Computed values

compound; symmetry; theory; remark; formation energy per atom [eV per atom]; measured
chalcopyrite copper aluminum diselenide; -; PBE+D2; doubtful: it includes the strain energy of another functional's geometry; -0.60; -
CHf₂O₆; C2; LDA; doubtful: it includes the strain energy of another functional's geometry; -2.87; -
WS3; P6/mmm; PW91; doubtful: it includes the strain energy of another functional's geometry; -0.08; -
molybdenum manganese phosphide (MoMnP₂); P3̄m1; GGA-PBE; -; -0.58; -
potassium lanthanum bromide (K₃LaBr₆); Fm3̄m; r²SCAN; -; -2.12; -
Ta3TiB4; Pm-3m; GGA-PBE; -; -0.61; -
TaSi₃Ge₄; P4̄m2; PW91; -; 0.37; -
In₃P₂As; P3m1; GGA-PBEsol; -; -0.19; -
Sn₃Si₂C; I4̄m2; GGA-PBE; -; 0.59; -
SnPb₄CGe₄; R3m; WC; doubtful: it includes the strain energy of another functional's geometry; 0.56; -
HfZrO4; P-4m2; LDA; -; -3.96; -
Ni2SSe; R-3m; GGA-PBE; -; -0.19; -
SrCaHf2O6; Amm2; SevenNet-0 (machine-learned potential); -; -3.35; -
Cd₃Zn₃SSe₅; P3m1; PET-OMAD-S (machine-learned potential); -; -0.61; -
BiMnO3; R3c; rev-vdW-DF2; -; -1.61; -
cadmium mercury telluride (Cd₄HgTe₅); Imm2; GGA-PBEsol; -; -0.33; -
calcium lead titanium oxide (CaPbTi₂O₆); Pmm2; GGA-PBE; -; -2.74; -
CuAu-ordered Ga2AsSb; P-4m2; r²SCAN; -; -0.31; -
tantalum vanadium titanium silicide (Ta₂VTiSi₄); Pmm2; LAK; doubtful: it includes the strain energy of another functional's geometry; -0.25; -
SnSi₄C₅; I4̄m2; vdW-DF-C09; -; 0.04; -
Ta2WNbSe8; P3m1; r²SCAN; doubtful: it includes the strain energy of another functional's geometry; -0.83; -
TaNbAs2; R-3m; TPSS; doubtful: it includes the strain energy of another functional's geometry; -0.11; -
GeBi₂Te₄; I4̄m2; r²SCAN; doubtful: it includes the strain energy of another functional's geometry; -0.06; GeBi2Te4 (R-3m): formation enthalpy -114 kJ/mol, or -0.169 eV/atom
lead germanide (PbGe₄); I4̄m2; GGA-PBE; -; 0.14; -